{"compound": "K3Ba2WO6", "space_group": "P-1", "method": "r2SCAN+U", "site moments (W) [μB]": 0.44}
{"compound": "rhombohedral Rb4NaF6", "space_group": "R-3c, No. 167", "method": "r2SCAN", "site moments (F) [μB]": 0.17}
{"compound": "monoclinic CsZnFe2Cl8", "space_group": "C2/m, No. 12", "method": "r2SCAN+U+rVV10", "site moments (Fe) [μB]": 3.71}
{"compound": "monoclinic K2AmCl8", "space_group": "C2/m, No. 12", "method": "r2SCAN+rVV10", "site moments (Am) [μB]": 5.11}
{"compound": "FrNiFeF6", "space_group": "Imma", "method": "r2SCAN+U", "site moments (Ni) [μB]": -1.73, "site moments (Fe) [μB]": 4.07}
{"compound": "tetragonal GdScSb", "space_group": "P4/nmm, No. 129", "method": "r2SCAN+rVV10", "site moments (Sc) [μB]": 0.33}
{"compound": "Fe2NiPdN", "space_group": "P4/mmm", "method": "r2SCAN", "site moments (Fe) [μB]": 2.80, "site moments (Ni) [μB]": 0.36, "site moments (Pd) [μB]": 0.38, "site moments (N) [μB]": 0.04}
{"compound": "rhombohedral FrCr(SeO4)2", "space_group": "R-3, No. 148", "method": "r2SCAN+U", "site moments (Cr) [μB]": 2.44}
{"compound": "tetragonal MnNi2Ga3", "space_group": "P4/mmm, No. 123", "method": "r2SCAN", "site moments (Mn) [μB]": 3.36}
{"compound": "EuV(PO4)2", "space_group": "C2/m", "method": "r2SCAN+U", "site moments (Eu) [μB]": 6.33, "site moments (V) [μB]": 1.23}
{"compound": "Rb3Ce2PaS6", "space_group": "C2/m", "method": "r2SCAN+rVV10", "site moments (Ce) [μB]": 1.11, "site moments (Pa) [μB]": 1.13}
{"compound": "orthorhombic CuInCrS4", "space_group": "Imma, No. 74", "method": "r2SCAN", "site moments (Cu) [μB]": -0.28, "site moments (Cr) [μB]": 2.71}
{"compound": "tetragonal La5Rh2Bi", "space_group": "I4/mcm, No. 140", "method": "r2SCAN", "site moments (Rh) [μB]": 0.03}
{"compound": "monoclinic Sr2InNpS6", "space_group": "P21/c, No. 14", "method": "r2SCAN+rVV10", "site moments (Np) [μB]": 2.33}
{"compound": "triclinic C32H26CoF6N4O6", "space_group": "P-1, No. 2", "method": "r2SCAN+rVV10", "site moments (Co) [μB]": 2.60}
{"compound": "tetragonal SrLaTi2O6", "space_group": "I-42m, No. 121", "method": "r2SCAN+U", "site moments (Ti) [μB]": 0.36}